Computed values

orthorhombic perovskite zinc metagermanate, (001) surface plane, slab thickness = 7.5 Å by HSE06 => calculated direct gap E_g,dir 3.176 eV
Ta in Im-3m, (311) surface, 5.4 Å film by LDA => work function φ 4.06 eV [experiment: Ta (Im-3m): work function 4.13 eV (mean of literature values)]
LiCu2AgCl4 in I-4, tetragonal by PBEsol => mean atomic volume 20.7 Å³/atom
Pd4BiAs3 in Imm2 by TM (remark: doubtful: it includes the strain energy of another functional's geometry) => E_form -0.33 eV atom⁻¹
VWFe2 in P4/mmm, tetragonal, (110) surface plane, slab thickness = 5.8 Å by PET-OMat-S (machine-learned potential) => surface formation energy 2.84 J/m²
Sn2Ge3SeTe4 in Imm2, orthorhombic, (100) surface plane, slab thickness = 6.3 Å by PBEsol (remark: doubtful) => work function φ 4.66 eV
NbFeGe in Pnma, orthorhombic, (010) surface plane, slab thickness = 3.8 Å by r2SCAN (remark: doubtful: a missing or small moment may come from starting with too little spin, or none) => surface formation energy 2.14 J/m²
Ge3Si2C in P3m1, (11-20) surface, 3.7 Å film by PBEsol => E_vac − E_VBM 4.77 eV